Simulation summary

Formula; Method; Remark; Result
Ta (110) [Im-3m]/HfSiO4 (110) [I4_1/amd]; r²SCAN+rVV10; -; "closest atomic contact across the interface 2.05 Å; interfacial dipole energy 0.74 eV"
Al alloyed with Br (T = 550 K); r²SCAN; -; "grain boundary segregation free energy -1.564 eV; E_seg,min -1.928 eV; excess volume per solute atom 12.836 Å^3"
film of PbSe (100) [Fm-3m] on CaSO4 (010) [Cmcm]; r²SCAN+rVV10 with HSE06 band edges; -; valence band offset (film relative to the substrate) 3.98 eV
ZrAl3 (001) [I4/mmm]/NaF (100) [Fm-3m]; r²SCAN+rVV10; this method failed a lab check: work of separation; work of separation (WoS) 0.35 J m⁻²
Sr5Si3 in contact with Si (110); r²SCAN with HSE06 band edges; -; "n-SBH 0.45 eV; p-SBH 0.67 eV"
Mg in contact with CdS (10-10); r²SCAN with HSE06 band edges; "this method failed a lab check: a barrier's change between two contacts on one III–V crystal; this method failed a lab check: a barrier's change between two nitrides or other such compounds on Si or Ge"; "n-SBH -0.18 eV; p-SBH 2.34 eV"
interface between AgMg (110) and MoSi2 (001) (molybdenum disilicide type); r²SCAN+rVV10; -; "interfacial cleavage energy 2.16 J m⁻²; metal–substrate work of adhesion Wa (not exceeding 2σ_metal) 2.16 J m⁻²; wetting angle 12 °; film–substrate separation 2.15 Å"
P21/c Ba2TiO4(001) on I-42m Zr3GeO8(101); r²SCAN+rVV10; -; "work of separation (WoS) 1.54 J m⁻²; closest atomic contact across the interface 2.02 Å; interfacial dipole energy -1.87 eV"